hexagonal Ti5Si3O (P6_3/mcm, hexagonal)
functional: MACE-MPA-0 (machine-learned potential)
c44: 71.86 GPa
ν_H: 0.285

monoclinic Pb4SSe3 (P2_1/m, monoclinic)
functional: GGA-PBEsol
cell volume per atom: 28 Å³/atom

triclinic ScY3La2Te6 (P-1, triclinic), neutral scandium-on-yttrium antisite defect (Sc_Y) (site 1 of 2), cell size N_atoms = 36
functional: r2SCAN meta-GGA
average DOS within approximately ±0.4 eV of the Fermi level: 0.723 states/eV per atom

Hf2ZrS4Se2 (C2), sheet, 2 layers
functional: r2SCAN+D3(BJ)
electron affinity (EA): 5.1 eV

tetragonal AuPdSrAs2(1 0 0) slab (P4/nmm, tetragonal), 6.7 Å thin film
functional: PET-MAD-S 1.6 (machine-learned potential)
surface energy σ: 0.7 J m-2

orthorhombic Pd2Ca5Ge (Fmmm, orthorhombic), neutral calcium-on-palladium antisite defect (Ca_Pd) (site 2 of 2), cell size N_atoms = 32
functional: r2SCAN meta-GGA
average DOS within approximately ±0.4 eV of the Fermi level: 0.555 states/eV per atom

orthorhombic CrZr2N3(0 0 1) slab (Immm, orthorhombic), 9.3 Å thin film
functional: optPBE-vdW
remark: doubtful: it includes the strain energy of another functional's geometry
surface energy σ: 2.7 J m-2

orthorhombic GaCdNO(0 1 0) slab (Pca2_1, orthorhombic), 13.8 Å thin film
functional: DFT-LDA
electron affinity (EA): 4.6 eV

GaSbO4 (C2/m)
functional: GGA-PBEsol
E_form: -1.6 eV/atom

monoclinic In3Pd2Ca2 (C2/m, monoclinic)
functional: r2SCAN+D3(BJ)-ATM
E_form: -0.7 eV/atom

Sr3RhIn3Sn2 (P-62m)
functional: SevenNet-l3i5 (machine-learned potential)
Voigt–Reuss–Hill shear modulus: 11.95 GPa
polycrystalline Young's modulus (Hill): 32.28 GPa
c11: 42.93 GPa
c12: 28.06 GPa
c13: 32.24 GPa
c33: 62.61 GPa

tetragonal Pt3Rh5(1 1 0) slab (P4/mmm, tetragonal), 9.6 Å thin film
functional: vdW-DF3-opt1
remark: doubtful: it includes the strain energy of another functional's geometry
surface energy σ: 2.6 J m-2

tetragonal Ga5Fe (I4/mcm, tetragonal), aluminum substitutional on iron (Al_Fe), site fraction 1/8
functional: GGA-PBEsol
average DOS within approximately ±0.4 eV of the Fermi level: 0.566 states/eV per atom
electron spin polarization in an energy window around E_F: -10.32 %
largest single-site spin moment (m_max): 0.395 Bohr magnetons

ScOI, 2D form
functional: HSE12
electron affinity (EA): 3.1 eV

tetragonal GaPd2Y2(1 0 1) slab (P4/mbm, tetragonal), 11.5 Å thin film
functional: r2SCAN meta-GGA
average DOS within approximately ±0.2 eV of the Fermi level: 0.585 states/eV per atom

YLuF6 (Fm-3m)
functional: optB88-vdW
remark: doubtful
hole conductivity effective mass (directional harmonic mean): 4.652 m_0

cubic Tl3Ca(1 1 1) slab (Pm-3m, cubic), 22.0 Å thin film
functional: HSE06 hybrid DFT
remark: doubtful: it includes the strain energy of another functional's geometry
surface energy σ: 0.4 J m-2

cubic CoRuHfSc (F-43m, cubic), rhodium substitutional on cobalt (Rh_Co), site fraction 1/8
functional: r2SCAN meta-GGA
remark: doubtful: the cells may be in different spin or electronic states, so their differences needn't come from the stated change
substitution energy: -2.4 eV

trigonal ScGe2BiSe5 (P3m1, trigonal), lithium substitutional on germanium (Li_Ge) (site 2 of 2), site fraction 1/8
functional: vdW-DF3-opt2
average DOS within approximately ±0.4 eV of the Fermi level: 0.168 states/eV per atom

trigonal HgCd5S2Te4 (P3m1, trigonal), bismuth substitutional on tellurium (Bi_Te) (site 4 of 4), site fraction 1/12
functional: N12
substitution energy: 1.7 eV

rhombohedral GaNiO3(1 1 0) slab (R-3, rhombohedral), 8.0 Å thin film
functional: GGA-PBEsol
average nearest-neighbour interatomic distance: 1.831 Å
extent of the slab's atomic coordinates along the surface normal: 7.970 Å
shortest nearest-neighbor distance: 1.762 Å

Ta2Mn3Si (P63/mmc), (10-10) surface, 8.3 Å film
functional: GGA-PBEsol
surface energy σ: 3.4 J m-2

monoclinic SnMo2Se6 (Cm, monoclinic), neutral molybdenum interstitial (Mo_i), cell size N_atoms = 27
functional: BEEF-vdW
remark: doubtful: the average over energy may be far from the value at the Fermi level itself, and can even change the other way
average DOS within approximately ±0.4 eV of the Fermi level: 0.226 states/eV per atom

A15 PtMo3
functional: r2SCAN meta-GGA
average DOS within approximately ±0.4 eV of the Fermi level: 0.991 states/eV per atom

hexagonal Pt2YGe(10-10) slab (P6_3/mmc, hexagonal), 15.0 Å thin film
functional: HSE06 hybrid DFT
remark: doubtful
average DOS within approximately ±0.2 eV of the Fermi level: 0.269 states/eV per atom

orthorhombic ReMoS2Te2 (Imm2, orthorhombic), neutral tellurium-on-sulfur antisite defect (Te_S) (next to 2 Mo and 1 Re), pure-element reservoirs, 24-atom supercell
functional: r2SCAN meta-GGA
defect formation energy: 1.3 eV

Ga3AlPAs3 (Pc), Hg substituting for Al, 1 in 4
functional: r2SCAN meta-GGA
substitution energy: 1.7 eV

monoclinic Mo3TaSe8 (Pm, monoclinic), 2D form, 1L
functional: HSE06 hybrid DFT
average DOS within approximately ±0.2 eV of the Fermi level: 0.275 states/eV per atom

tetragonal SnCs2Cl4Br2 (I4/mmm, tetragonal)
functional: N12
remark: doubtful: it includes the strain energy of another functional's geometry
E_form: -1.4 eV/atom

monoclinic ZrTl2Br6(0 0 1) slab (C2/m, monoclinic), 12.2 Å thin film
functional: TM
electron affinity (EA): 3.9 eV

hexagonal Ga3FeMg2(10-10) slab (P6_3/mmc, hexagonal), 13.5 Å thin film
functional: HSE06 hybrid DFT
net magnetization: 0.4 μ_B/atom

cubic PdBaP (P2_13, cubic)
functional: HSE06 hybrid DFT
average DOS within approximately ±0.4 eV of the Fermi level: 0.337 states/eV per atom